DFT results

crystal & symmetry & case & functional & result & measured \\
\hline
NiLa$_{4}$LiO$_{8}$ & Cmmm & double counting: following, kelvin: 600 & PBEsol+DMFT at 600 K & magnetic ions' share of the states at the poorer edge of that gap 45 % & - \\
HfMn$_{2}$Mg$_{4}$O$_{8}$ & I4/mmm & - & r2SCAN+U & magnetic moment 0.00 μB/atom & - \\
PaB$_{4}$H$_{16}$ & I$\bar{4}$2m & - & DFT (r2SCAN) & formation energy -0.17 eV/atom & - \\
BeCO3 & P4122 & - & DFT (PBE) & formation energy -1.93 eV/atom & BeCO3 (phase not stated): formation enthalpy = -1025.1 kJ/mol (298.15 K) \\
InF3 & Fd-3m & - & DFT (PBE) & calculated band gap 4.28 eV & InF3 (R-3c): band gap = 8.2 eV \\
AgInTe2 & I-42d & - & hybrid DFT (HSE06) & calculated band gap 0.95 eV & band gap = 1.0 eV (bulk) \\
Sr5Pb2S2I10 & P3m1 & - & r2SCAN+rVV10 & volume 40.0 Å³/atom & - \\
AgTeBr & P4$_{1}$ & - & r2SCAN+rVV10 & density 5.68 g/cm³; cohesive energy 2.64 eV/atom & - \\